LAK with a full core hole on r2SCAN geometries predicts that an O atom (neighbours Ga at 1.84 Å (which has 4 O), In at 2.07 Å (5 O), In at 2.24 Å (6 O)) in amorphous ternary oxide containing indium and gallium in a mole ratio of 1 to 1 (quenched sample no. 6, free of defects, convolved with a 1 eV broadening function, energies calibrated on the observed peak of ZnO) (remark: such values missed their lab check; a learned potential made the glass) has an onset of the O K-edge absorption (where the cross-section reaches 0.25 Mb) of 531.79 eV, a centroid of the O K-edge absorption (over 528 to 548 eV) of 538.27 eV, a peak energy of the O K-edge absorption (1st of 4 peaks) of 533.8 eV, a peak energy of the O K-edge absorption (2nd of 4 peaks) of 536.2 eV, a peak energy of the O K-edge absorption (3rd of 4 peaks) of 538.7 eV and a peak energy of the O K-edge absorption (4th of 4 peaks) of 542.9 eV.
r2SCAN with a full core hole predicts that an O atom (neighbours In at 2.09 Å (which has 6 O), In at 2.12 Å (6 O), In at 2.32 Å (6 O), In at 2.33 Å (5 O)) in amorphous In-Ga-Zn-O (In:Ga:Zn = 3:2:1) (quenched sample no. 8, free of defects, convolved with a 1 eV broadening function, energies calibrated on the observed peak of ZnO) (remark: such values missed their lab check; a learned potential made the glass) has an onset of the O K-edge absorption (where the cross-section reaches 0.25 Mb) of 531.40 eV, a centroid of the O K-edge absorption (over 528 to 548 eV) of 538.13 eV, a peak energy of the O K-edge absorption (1st of 3 peaks) of 533.3 eV, a peak energy of the O K-edge absorption (2nd of 3 peaks) of 538.7 eV and a peak energy of the O K-edge absorption (3rd of 3 peaks) of 544.1 eV.
r2SCAN with a full core hole predicts that an O atom (neighbours In at 2.01 Å (which has 5 O), In at 2.08 Å (5 O), In at 2.59 Å (6 O)) in amorphous InGaZnO4 of low density (5.53 g/cm³) (defect-free, quenched sample 4, 1 eV broadening, energy scale calibrated to ZnO's measured peak) (remark: such values missed their lab check; a learned potential made the glass) has an onset of the O K-edge absorption (where the cross-section reaches 0.25 Mb) of 530.42 eV, a centroid of the O K-edge absorption (over 528 to 548 eV) of 538.17 eV, a peak energy of the O K-edge absorption (1st of 4 peaks) of 532.2 eV, a peak energy of the O K-edge absorption (2nd of 4 peaks) of 535.1 eV, a peak energy of the O K-edge absorption (3rd of 4 peaks) of 539.1 eV and a peak energy of the O K-edge absorption (4th of 4 peaks) of 545.9 eV.
LAK with a full core hole on r2SCAN geometries gives an O atom (neighbours Ga at 1.90 Å (which has 4 O), Ga at 2.02 Å (6 O), In at 2.08 Å (5 O), In at 2.49 Å (6 O)) in amorphous ternary oxide containing indium and gallium in a mole ratio of 1 to 2 (quenched sample no. 6, free of defects, convolved with a 1 eV broadening function, energies calibrated on the observed peak of ZnO) (remark: such values missed their lab check; a learned potential made the glass) an onset of the O K-edge absorption (where the cross-section reaches 0.25 Mb) of 532.35 eV, a centroid of the O K-edge absorption (over 528 to 548 eV) of 538.66 eV, a peak energy of the O K-edge absorption (1st of 3 peaks) of 534.5 eV, a peak energy of the O K-edge absorption (2nd of 3 peaks) of 536.6 eV and a peak energy of the O K-edge absorption (3rd of 3 peaks) of 538.9 eV.
r2SCAN with half a core hole gives an O atom (of a hydroxyl; neighbours Ga at 1.97 Å (which has 5 O), Ga at 1.97 Å (5 O); H at 0.974 Å; 0.97 Å from the defect) at interstitial H (charge +1; as a hydroxyl; nearest metals Ga at 2.4 Å, Ga at 2.5 Å, Ga at 2.9 Å, Ga at 2.9 Å and In at 3.4 Å) in amorphous In-Ga-Zn-O (In:Ga:Zn = 2:3:1) (1 eV line broadening, absolute energy scale set by the measured peak of ZnO) (remark: such values missed their lab check; a learned potential made the glass) an onset of the O K-edge absorption (where the cross-section reaches 0.25 Mb) of 534.20 eV, a centroid of the O K-edge absorption (over 528 to 548 eV) of 540.50 eV, a peak energy of the O K-edge absorption (1st of 2 peaks) of 538.3 eV and a peak energy of the O K-edge absorption (2nd of 2 peaks) of 542.6 eV.
LAK with a full core hole on r2SCAN geometries gives an O atom (neighbours Ga at 1.85 Å (which has 4 O), Ga at 1.86 Å (4 O), In at 2.16 Å (6 O)) in amorphous In-Ga-Zn-O (In:Ga:Zn = 1:2:1) (quenched sample no. 7, free of defects, convolved with a 1 eV broadening function, energies calibrated on the observed peak of ZnO) (remark: such values missed their lab check; a learned potential made the glass) an onset of the O K-edge absorption (where the cross-section reaches 0.25 Mb) of 532.60 eV, a centroid of the O K-edge absorption (over 528 to 548 eV) of 538.34 eV, a peak energy of the O K-edge absorption (1st of 2 peaks) of 534.1 eV and a peak energy of the O K-edge absorption (2nd of 2 peaks) of 537.4 eV.
r2SCAN with a full core hole predicts that an O atom (neighbours Ga at 1.83 Å (which has 5 O), Ga at 1.85 Å (5 O), In at 2.35 Å (7 O)) in amorphous In-Ga-Zn-O (In:Ga:Zn = 1:4:1) (quenched sample no. 5, free of defects, convolved with a 1 eV broadening function, energies calibrated on the observed peak of ZnO) (remark: such values missed their lab check; a learned potential made the glass) has an onset of the O K-edge absorption (where the cross-section reaches 0.25 Mb) of 532.30 eV, a centroid of the O K-edge absorption (over 528 to 548 eV) of 538.83 eV, a peak energy of the O K-edge absorption (1st of 4 peaks) of 533.8 eV, a peak energy of the O K-edge absorption (2nd of 4 peaks) of 536.3 eV, a peak energy of the O K-edge absorption (3rd of 4 peaks) of 538.1 eV and a peak energy of the O K-edge absorption (4th of 4 peaks) of 546.9 eV.
r2SCAN with half a core hole gives an O atom (of a hydroxyl; neighbours Ga at 1.85 Å (which has 4 O), Zn at 2.00 Å (4 O), Zn at 2.32 Å (5 O); H at 1.002 Å; 1.0 Å from the defect) at interstitial H (charge +1; as a hydroxyl; nearest metals Zn at 2.2 Å, Ga at 2.5 Å, Zn at 2.5 Å, Zn at 2.9 Å and Ga at 3.0 Å) in amorphous ternary oxide containing gallium and zinc in a mole ratio of 1 to 2 (1 eV line broadening, absolute energy scale set by the measured peak of ZnO) (remark: such values missed their lab check; a learned potential made the glass) an onset of the O K-edge absorption (where the cross-section reaches 0.25 Mb) of 534.05 eV, a centroid of the O K-edge absorption (over 528 to 548 eV) of 540.65 eV, a peak energy of the O K-edge absorption (1st of 2 peaks) of 539.3 eV and a peak energy of the O K-edge absorption (2nd of 2 peaks) of 541.1 eV.